compound & symmetry & case & functional & remark & result & experiment \\
\hline
B8N2AsP3Sb2 & C2 & - & DFT (LDA) & - & computed band gap 1.2 eV & - \\
Pb3CdSeTe3 & Cm & at a pressure of 4 GPa & hybrid DFT (HSE06) & - & longest distance from Cd to its first shell of neighbours 3.135 Å; change in volume -8.656 % & - \\
C4H10N4Se2 & P-1 & at 4 GPa & r2SCAN+D3(BJ)-ATM & - & volume 9 Å³/atom & - \\
CaZn2O3 & P3m1 & - & DFT (LDA) & - & mean electron mass 0.23 m_e & - \\
K2AcBiS4 & P2/m & - & PET-MAD-S 1.6 (machine-learned potential) & - & shear modulus (Hill average) 22.80 GPa; Young's modulus (Hill average) 56.64 GPa; Poisson's ratio (Hill average) 0.242; longitudinal speed of sound in a polycrystal 3.824 km/s; transverse speed of sound in a polycrystal 2.231 km/s; elastic Debye temperature 239.5 K & - \\
NaGeO & I4/mmm & - & DFT (r2SCAN) & - & density of states within about 0.2 eV of the Fermi level 0.233 states/eV per atom & - \\
HfTaO4 & P-421m & - & mBEEF & - & volume 12 Å³/atom & - \\
Sr2NiSeO6 & I4/m & - & DFT (r2SCAN) & not the ground state & net moment 0.2 μB/atom & - \\
In2ZrI6 & R-3 & - & HLE17 & - & mean electron mass 1.87 m_e & - \\
Li2ThAs2 & P-3m1 & - & hybrid DFT (HSE06) & - & lattice constant a 4.285 Å; lattice constant c 6.960 Å; density 5.939 g/cm³; mean distance to the nearest neighbour 2.723 Å & - \\
Kr & P63/mmc & at 2 GPa & HSE06+BSE & - & binding energy of the lowest direct exciton 1.199 eV; energy of the lowest bright exciton 7.651 eV; refractive index at 589 nm with excitons 1.615 & Kr (solid, Fm-3m) at ambient pressure: exciton binding energy 1.5 eV (single crystal, n=1 Frenkel exciton), refractive index 1.346 (at 546.1 nm, solid at the triple point) \\
Nb8Au & I4/mmm & - & DFT (PBEsol) & - & density of states within about 0.2 eV of the Fermi level 0.862 states/eV per atom; shear modulus (Hill average) 53.00 GPa; Young's modulus (Hill average) 145.5 GPa; elastic constant C11 262.8 GPa; elastic constant C12 166.5 GPa; elastic constant C13 144.8 GPa & - \\
BaGeV2O8 & P-3m1 & - & CHGNet 0.3.0 (machine-learned potential) & - & bulk modulus 60 GPa & - \\
Fe2IrRh3Pt3 & Cm & (010)-plane biaxial strain: +1% & SevenNet-l3i5 (machine-learned potential) & not the ground state & volume 14 Å³/atom & - \\
iridium tetrafluoride & Fdd2 & at a pressure of 5 GPa & DFT (LDA) & - & density of states within about 0.2 eV of the Fermi level 0.728 states/eV per atom; spin polarisation near the Fermi level -78.76 % & - \\
C28H16N2 & C2/c & at 3 GPa & vdW-DF3-opt2 & - & computed band gap 1.3 eV & - \\